Simulation summary

Q: What does r2SCAN+rVV10 give for TaV2Rh3Ni6 (C2/m)?
A: The density of states within about 0.4 eV of the Fermi level is 0.832 states/eV per atom and the energy of mixing from VRhNi2 and TaRhNi2 in the P4/mmm structure is 10.00 meV/atom.

Q: What does OFR2 give for the Ta_Hf defect in tetragonal HfTiCu3 (P4/nmm) (1 in 8) (remark: doubtful: it includes the strain energy of another functional's geometry)?
A: The substitution energy is 0.80 eV.

Task: estimate the PET-OMat-S (machine-learned potential) result for monoclinic Ag2InSe2S(010) (Cc) (18.7 Å film).
Answer: surface energy 0.30 J/m2

Task: estimate the OFR2 result for the Zr_Hf defect in tetragonal Hf2Si (I4/mcm) (1 in 16).
Answer: density of states within about 0.4 eV of the Fermi level 0.455 states/eV per atom